Crystal  Space group  Case  Functional  Result
Li2ZnGeSe4  Pc  Sb substituting for Se (site 3 of 4), 1 in 16  DFT-PBEsol  ΔE_sub 2.29 eV
orthorhombic lutetium indium oxide (LuInO₃)  Pnma, #62  (100)-oriented surface, 11.4 Å thick film  HISS+SOC  computed VBM–CBM gap 4.01 eV